Q: What does r²SCAN and r²SCAN+rVV10 give for SrIn2Te2Se2 in Cccm, No. 66?
A: The static k value is 14.4.

Task: estimate the PBEsol+U result for triclinic CuWO4 in P-1, No. 2.
Answer: static k value 17.2

Q: What does DFT (r2SCAN) give for lithium tantalum oxide (LiTaO2) in P63/mmc, No. 194?
A: The static k value is 14.1.

Task: estimate the r²SCAN and r²SCAN+rVV10 result for potassium tin bromide (K2SnBr6) in P4/mnc, No. 128 (remark: has imaginary modes).
Answer: static k value 8.2

Task: estimate the r²SCAN+rVV10 and HSE06 result for MnP2S6 in C2.
Answer: static k value 10.6

Experiment gives TeO2 (P41212) a static permittivity of 23.44 (single crystal).
Q: What does r²SCAN and r²SCAN+rVV10 give for TeO2 in C2/c, No. 15?
A: The static k value is 11.2.

Q: What does DFT (r2SCAN) give for Na3SbO4 in P2/c?
A: The static k value is 10.0.

In experiments on BaMoO4 (I41/a), the static permittivity is 9.3 (ceramic, microwave frequency).
Task: estimate the DFT (r2SCAN) result for scheelite-type BaMoO4.
Answer: static k value 9.4